First-principles data

When LaCrF7 in P21/c, #14 is calculated with r²SCAN+U, the energy above the convex hull is 0.0 meV atom⁻¹ and the density is 3.97 g/cm3.

When BaCu3 in Pmmn, #59 is calculated with DFT-r2SCAN, the absorptive part of the interband relative permittivity at 3 eV is 7.6 and the absorptive part of the interband relative permittivity at 5 eV is 4.0.

When Ba2Cu4GaGe3 in P-4m2 is calculated with DFT-r2SCAN, the optical absorption per unit volume of a small spherical particle in water between 400 and 700 nm is 25 μm²/μm³ and the optical absorption per unit volume of a small spherical particle in water between 700 and 1350 nm is 6.3 μm²/μm³.

When Ag3Au4Sn2 in P-1, #2 is calculated with DFT-r2SCAN, the shortest Au–Au bond length is 2.86 Å, the shortest Ag–Ag bond length is 2.88 Å, the closest Ag–Au contact distance is 2.91 Å and the closest Au–Sn contact distance is 2.92 Å.

We ran DFT-r2SCAN on CaAu3Ga3 in P21/m and found that its resistivity × MFP, worst axis is 29.4 ×10⁻¹⁶ Ω m².

We ran r²SCAN+rVV10 on La3CTe in Pnma and found that its density of states at the Fermi level with spin-orbit coupling is 0.40 per eV per atom.

We ran DFT-r2SCAN on SrMgPtZn2 in Imm2, #44 and found that its resistivity × MFP, worst axis is 20.5 ×10⁻¹⁶ Ω m².

When LiTl3Te2S6 in C2/m, #12 is calculated with DFT-r2SCAN, the electron occupation of the 3p subshell per sulfur atom is 4.6 and the mean energy of the filled sulfur 3p states measured from the valence band edge is -2.67 eV.